Calculated properties

formula	symmetry	system	method	remark	result
V5P3	P63/mcm	neutral C interstitial, 32-atom cell	DFT-r2SCAN	-	N(E) within ~0.4 eV of E$_{F}$ 0.810 states/eV per atom
Y2ScInN4	Pmm2	(100) surface, 11.9 Å film	vdW-DF3-opt2	-	conduction band minimum below the vacuum level 2.74 eV
Y$_{2}$MgF$_{8}$	C2/m	(0 1 0) surface plane, 10.5 Å slab	HISS	-	calculated E$_{g}$^dir 9.268 eV
AuAgK$_{2}$Se$_{2}$	Amm2	-	DFT-r2SCAN	-	Hill shear modulus 17.41 GPa; isotropic Young's modulus in the Voigt–Reuss–Hill (VRH) scheme 44.56 GPa; ν (Hill average) 0.279; aggregate compressional wave velocity V$_{P}$ 3.219 km/s; transverse elastic wave velocity in the polycrystal 1.781 km/s; Debye temperature from elastic constants 196.3 K
BiYIr$_{4}$O$_{12}$	C2/m	-	r²SCAN+rVV10	-	N(E) within ~0.4 eV of E$_{F}$ 0.481 states/eV per atom; spin polarisation near the Fermi level -40.43 %; largest on-site spin moment 0.609 Bohr magnetons
NaMnCl3	R-3	(10-11) surface, 21.6 Å film	DFT-PBEsol	-	conduction band minimum below the vacuum level 3.44 eV
MnTiO$_{4}$	P2$_{1}$/c	-	DFT-HSE06	-	calculated largest energy gap near the Fermi level 2.142 eV; calculated occupied-unoccupied gap 2.142 eV; largest on-site spin moment 2.702 Bohr magnetons
PdLiRbF$_{6}$	P312	(11$\bar{2}$0) surface plane, 5.2 Å slab	DFT-PBEsol	-	valence band maximum below the vacuum level 7.54 eV
Ti2ZnN	-	(10-10) film, about 13 Å thick	optPBE-vdW	-	N(E) within ~0.2 eV of E$_{F}$ 0.695 states/eV per atom
Mg$_{2}$CaS$_{3}$	P$\bar{3}$m1	(11$\bar{2}$0) surface plane, 9.4 Å slab	DFT-HSE06	-	surface energy 0.92 J m⁻²
ScTe (scandium monotelluride)	P6$_{3}$/mmc	Bi-for-Sc substitution, 1 in every 16 substituted	DFT-r2SCAN	-	substitution energy E$_{sub}$ 3.78 eV
PtTeSe$_{4}$	C2/m	As-for-Se substitution (2-fold site), 1 in every 24 substituted	optB88-vdW	-	N(E) within ~0.4 eV of E$_{F}$ 0.357 states/eV per atom
ZnRhMg	I4/mmm	(0 0 1) surface plane, 13.6 Å slab	DFT-r2SCAN	doubtful	N(E) within ~0.2 eV of E$_{F}$ 0.443 states/eV per atom
Hf3FeN	Cmcm	Al substituting for Fe, 1 in 6	DFT-r2SCAN	-	substitution energy E$_{sub}$ -0.43 eV
HfSrSb$_{2}$	R$\bar{3}$m	-	DFT-PBEsol	-	atomic volume 28.9 Å³ per atom
AlZn$_{2}$Y$_{2}$	P4/mbm	(1 0 0) surface plane, 10.4 Å slab	DFT-HSE06	-	calculated band-gap energy 0.00 eV
Ga2Al2BAs5	R3m	-	r²SCAN+rVV10	-	calculated E$_{g}$^dir 0.414 eV
AuAgCaSiS$_{4}$	C2	-	DFT-PBEsol	-	atomic volume 21.3 Å³ per atom
NiCoRu$_{2}$Ge$_{4}$	Cm	(0 1 0) surface plane, 3.7 Å slab	DFT-PBEsol	-	surface energy 1.65 J m⁻²
ScNaP$_{2}$S$_{6}$	Fdd2	Mg-for-Sc substitution, 1 in every 4 substituted	DFT-PBEsol	-	substitution energy E$_{sub}$ 3.12 eV
CaMgCu	P21/c	(010) surface, 8.5 Å film	DFT (LDA)	-	N(E) within ~0.2 eV of E$_{F}$ 0.604 states/eV per atom
PdIr$_{2}$Y$_{4}$	R$\bar{3}$m	Zr-for-Y substitution (7-fold site), 1 in every 16 substituted	TM	-	N(E) within ~0.4 eV of E$_{F}$ 0.551 states/eV per atom
PtHf$_{2}$Se$_{4}$Te$_{2}$	-	atomically thin sheet	DFT-PBEsol	-	calculated occupied-unoccupied gap 0.096 eV
orthorhombic iron tetraboride	-	(0 1 0) surface plane, 7.9 Å slab	DFT-r2SCAN	-	N(E) within ~0.2 eV of E$_{F}$ 0.298 states/eV per atom; spin polarisation near the Fermi level -33.41 %; largest on-site spin moment 1.085 Bohr magnetons